Calculations on an unsupported 5-cation-layer (111) slab cleaved from ferroelectric o-Hf0.5Zr0.5O2 (Pca21) (polar c axis, layer-by-layer Hf/Zr ordering, 3 adsorbed H2O per face per 45 Å² surface unit cell) with r2SCAN on r2SCAN+rVV10 geometries (remark: not checked against measurements; includes the effect of the field from its faces' net charge) yield an excess energy per surface area (mean of both faces, relative to the crystal and free H2O at 0 K) of 0.049 J/m² and an energy relative to the bulk monoclinic (P21/c) phase and free H2O at 0 K of 68.4 meV per cation.

With PBEsol on r2SCAN+rVV10 geometries, we obtain for an isolated slab with 8 metal-atom layers built from bulk P42/nmc HfO2 in the (001) orientation (hkl for a 3.6 × 3.6 × 5.2 Å cell, adsorbate-free, in-plane cell optimized, areas quoted as cleaved) (remark: not checked against measurements; the film left that phase as it relaxed, and what it became depends on the search) an excess energy per surface area (mean of both faces, relative to the crystal) of 0.875 J/m², an energy relative to the bulk monoclinic (P21/c) phase of 308.5 meV per cation and a magnitude of the difference between its faces' vacuum levels of 0.00 eV.

Calculations on a free-standing (001) film of 6 cation layers cut from polar orthorhombic (Pca21) ZrO2 (polar axis c, with 2 HF taken up on each face per 27 Å² cell, faces named by its polarization as cut) with PBEsol on r2SCAN+rVV10 geometries (remark: not checked against measurements; the film left that phase as it relaxed, and what it became depends on the search) yield an excess energy per surface area (mean of both faces, relative to the crystal and free HF at 0 K) of -1.020 J/m² and an energy relative to the bulk monoclinic (P21/c) phase and free HF at 0 K of -230.9 meV per cation.